[r2SCAN] FeCuZn₆ intermetallic in P4/mmm: number of electrons in occupied 3d states per Fe atom = 7.0, band center ε_3d − E_F of occupied Fe states = -2.48 eV, number of electrons in occupied 3d states per Cu atom = 9.8, band center ε_3d − E_F of occupied Cu states = -3.57 eV, number of electrons in occupied 3d states per Zn atom = 10, band center ε_3d − E_F of occupied Zn states = -7.87 eV
[r2SCAN] manganese cobalt platinum nitride Mn₂CoPtN in P4/mmm: number of electrons in occupied 3d states per Mn atom = 5.5, band center ε_3d − E_F of occupied Mn states = -3.09 eV, number of electrons in occupied 3d states per Co atom = 7.6, band center ε_3d − E_F of occupied Co states = -2.25 eV, number of electrons in occupied 5d states per Pt atom = 9.2, band center ε_5d − E_F of occupied Pt states = -3.26 eV